DFT results

Q: What does r²SCAN give for Hf2Nb2Mn6GaAl (P-3m1)?
A: The shear modulus of elasticity is 91 GPa and the elastic modulus (E) is 209 GPa.

Q: What does r2SCAN+U give for double perovskite FeIrLa2O6?
A: The shear modulus of elasticity is 60 GPa and the elastic modulus (E) is 163 GPa.

Task: estimate the r²SCAN result for monoclinic CoSi (cobalt monosilicide) (No. 12).
Answer: shear modulus of elasticity 118 GPa and elastic modulus (E) 299 GPa

Task: estimate the r2SCAN+U result for tetragonal NiO4Te (No. 109).
Answer: shear modulus of elasticity 77 GPa and elastic modulus (E) 201 GPa